{"formula": "a-HfScON (22.4 at.% Hf, 19 at.% Sc, 29.3 at.% O and 29.3 at.% N)", "xc": "r²SCAN+rVV10", "remark": "a learned potential made the glass; this method failed its lab check; its conductivities tend to be low", "Allen-Feldman thermal conductivity (100 K) [W/(m K)]": 0.396, "Allen-Feldman thermal conductivity (150 K) [W/(m K)]": 0.557, "Allen-Feldman thermal conductivity (200 K) [W/(m K)]": 0.680, "Allen-Feldman thermal conductivity (250 K) [W/(m K)]": 0.769, "Allen-Feldman thermal conductivity (400 K) [W/(m K)]": 0.911, "Allen-Feldman thermal conductivity (500 K) [W/(m K)]": 0.955}
{"formula": "a-Na4.7O63.9K5.3Ba3.1Al1.7P21.3", "xc": "r²SCAN+rVV10", "remark": "a learned potential made the glass; this method failed its lab check; its conductivities tend to be low", "Allen-Feldman thermal conductivity (600 K) [W/(m K)]": 0.512}
{"formula": "amorphous hafnium silicon aluminum oxide (Si/(Hf+Si+Al) = 0.24, Al/(Hf+Si+Al) = 0.23)", "xc": "r²SCAN+rVV10", "remark": "a learned potential made the glass; this method failed its lab check; its conductivities tend to be low", "Allen-Feldman thermal conductivity (100 K) [W/(m K)]": 0.344, "Allen-Feldman thermal conductivity (150 K) [W/(m K)]": 0.483, "Allen-Feldman thermal conductivity (200 K) [W/(m K)]": 0.591, "Allen-Feldman thermal conductivity (250 K) [W/(m K)]": 0.671, "Allen-Feldman thermal conductivity (400 K) [W/(m K)]": 0.810, "Allen-Feldman thermal conductivity (500 K) [W/(m K)]": 0.856}
{"formula": "a-Se-As-Te (40 at.% As and 17 at.% Te, balance Se)", "xc": "r²SCAN+rVV10", "remark": "a learned potential made the glass; this method failed its lab check; its conductivities tend to be low", "Allen-Feldman thermal conductivity (600 K) [W/(m K)]": 0.136}
{"formula": "amorphous Al53Y47 oxynitride with 39% N", "xc": "r²SCAN+rVV10", "remark": "a learned potential made the glass; this method failed its lab check; its conductivities tend to be low", "Allen-Feldman thermal conductivity (100 K) [W/(m K)]": 0.419, "Allen-Feldman thermal conductivity (150 K) [W/(m K)]": 0.604, "Allen-Feldman thermal conductivity (200 K) [W/(m K)]": 0.741, "Allen-Feldman thermal conductivity (250 K) [W/(m K)]": 0.839, "Allen-Feldman thermal conductivity (400 K) [W/(m K)]": 0.999, "Allen-Feldman thermal conductivity (500 K) [W/(m K)]": 1.05}
{"formula": "amorphous C53H19Si19O9 at 2.348 g/cm³", "xc": "r²SCAN+rVV10", "remark": "a learned potential made the glass; this method failed its lab check; its conductivities tend to be low", "Allen-Feldman thermal conductivity (600 K) [W/(m K)]": 1.27}
{"formula": "a-Se-Sb-S-Ge (28 at.% Sb, 20 at.% S and 10 at.% Ge, balance Se)", "xc": "r²SCAN+rVV10", "remark": "a learned potential made the glass; this method failed its lab check; its conductivities tend to be low", "Allen-Feldman thermal conductivity (600 K) [W/(m K)]": 0.161}
{"formula": "amorphous silicon calcium oxide (Ca/(Si+Ca) = 0.31)", "xc": "r²SCAN+rVV10", "remark": "a learned potential made the glass; this method failed its lab check; its conductivities tend to be low", "Allen-Feldman thermal conductivity (600 K) [W/(m K)]": 0.962}